First-principles data

face-centered cubic lead | r2SCAN meta-GGA (remark: not checked against measurements; the lattice has imaginary phonons at 295 K in one or more functionals) | Pb s contribution to the projected density of states at the Fermi level: 11 % | PDOS_Pb-p(E_F)/ΣPDOS(E_F): 87 % | PDOS_Pb-d(E_F)/ΣPDOS(E_F): 2 %
L12 NbRu3 | r2SCAN meta-GGA (remark: not checked against measurements) | Nb s contribution to the projected density of states at the Fermi level: 4 % | PDOS_Nb-p(E_F)/ΣPDOS(E_F): 1 % | PDOS_Nb-d(E_F)/ΣPDOS(E_F): 14 % | Ru s contribution to the projected density of states at the Fermi level: 4 % | PDOS_Ru-p(E_F)/ΣPDOS(E_F): 4 % | PDOS_Ru-d(E_F)/ΣPDOS(E_F): 75 %
L12 Al3Lu | r2SCAN meta-GGA (remark: not checked against measurements) | Lu s contribution to the projected density of states at the Fermi level: 2 % | PDOS_Lu-p(E_F)/ΣPDOS(E_F): 1 % | PDOS_Lu-d(E_F)/ΣPDOS(E_F): 39 % | Al s contribution to the projected density of states at the Fermi level: 9 % | PDOS_Al-p(E_F)/ΣPDOS(E_F): 46 % | PDOS_Al-d(E_F)/ΣPDOS(E_F): 3 %
Ru2Sc (space group P63/mmc, no. 194) | r2SCAN meta-GGA (remark: not checked against measurements) | Sc s contribution to the projected density of states at the Fermi level: 2 % | PDOS_Sc-d(E_F)/ΣPDOS(E_F): 14 % | Ru s contribution to the projected density of states at the Fermi level: 3 % | PDOS_Ru-p(E_F)/ΣPDOS(E_F): 2 % | PDOS_Ru-d(E_F)/ΣPDOS(E_F): 79 %
molybdenum (Mo) (space group Im-3m, no. 229) | r2SCAN meta-GGA (remark: not checked against measurements) | Mo s contribution to the projected density of states at the Fermi level: 6 % | PDOS_Mo-p(E_F)/ΣPDOS(E_F): 7 % | PDOS_Mo-d(E_F)/ΣPDOS(E_F): 87 %
fluorite-type nickel disilicide | r2SCAN meta-GGA (remark: not checked against measurements) | Ni s contribution to the projected density of states at the Fermi level: 1 % | PDOS_Ni-p(E_F)/ΣPDOS(E_F): 4 % | PDOS_Ni-d(E_F)/ΣPDOS(E_F): 38 % | Si s contribution to the projected density of states at the Fermi level: 32 % | PDOS_Si-p(E_F)/ΣPDOS(E_F): 24 % | PDOS_Si-d(E_F)/ΣPDOS(E_F): 2 %
AgLi2Sn (space group F-43m, no. 216) | r2SCAN meta-GGA (remark: not checked against measurements) | PDOS_Sn-p(E_F)/ΣPDOS(E_F): 72 %
Pt7Cu (space group Fm-3m) | r2SCAN meta-GGA (remark: not checked against measurements) | Pt s contribution to the projected density of states at the Fermi level: 3 % | PDOS_Pt-p(E_F)/ΣPDOS(E_F): 1 % | PDOS_Pt-d(E_F)/ΣPDOS(E_F): 93 % | Cu s contribution to the projected density of states at the Fermi level: 1 % | PDOS_Cu-d(E_F)/ΣPDOS(E_F): 2 %
LaRh3Si2 (space group P6/mmm) | r2SCAN meta-GGA (remark: not checked against measurements; the lattice has imaginary phonons at 295 K in one or more functionals) | PDOS_Rh-d(E_F)/ΣPDOS(E_F): 41 % | Si s contribution to the projected density of states at the Fermi level: 4 % | PDOS_Si-p(E_F)/ΣPDOS(E_F): 26 % | PDOS_Si-d(E_F)/ΣPDOS(E_F): 1 %
CInTi2 MAX phase | r2SCAN meta-GGA (remark: not checked against measurements) | PDOS_C-p(E_F)/ΣPDOS(E_F): 2 %
L12 AlZr3 | r2SCAN meta-GGA (remark: not checked against measurements) | Zr s contribution to the projected density of states at the Fermi level: 5 % | PDOS_Zr-p(E_F)/ΣPDOS(E_F): 4 % | PDOS_Zr-d(E_F)/ΣPDOS(E_F): 82 % | Al s contribution to the projected density of states at the Fermi level: 1 % | PDOS_Al-p(E_F)/ΣPDOS(E_F): 7 %